Simulation summary

Within GFN1-xTB (tight binding), ordered In0.2Ga0.6Al0.2P (space group R3m) is found to have a bulk modulus K of 71 GPa.

Within r2SCAN, O6Pb2ScTa (space group Amm2) is found to have a volume per atom of 13.8 A^3/atom.

Within HSE06@PBE, ordered GeSe0.5Te0.5 (space group R-3m) is found to have a calculated lowest direct bandgap of 0.453 eV.

Within AM05, Cl6K3Sc (space group Fm-3m) is found to have a volume per atom of 32.2 A^3/atom.